| Crystal | Space group | Theory | Formation energy [eV/atom] |
|---|---|---|---|
| La2AuAl7 | P4mm | LDA | -0.53 |